Computed values

When the (110) RuPt8 surface (I4/mmm, No. 139) (11.7 Å thick) is calculated with r²SCAN+SOC, the density of states within about 0.2 eV of the Fermi energy is 1.535 states/eV per atom.